Compound  Symmetry  Case  Theory  Computed band gap [eV]  measured
tantalum(V) oxide  Cmmm  ε_[010] = -0.75%, uniaxial  DFT (PBEsol)  2.1  unstrained Ta2O5 (phase not stated): band gap 3.9 eV
3R-tungsten(IV) sulfide  R3m  -1.2% equibiaxial strain in (0001)  HSE06@PBE  1.4  unstrained WS2 (3R, R3m): optical gap 2.07 eV
Ru₃Co  P6̄m2  in the CoCu₃ lattice  rSCAN  0.0  -
CdZnTe2  P-4m2  -  PBE0@PBE  2.4  -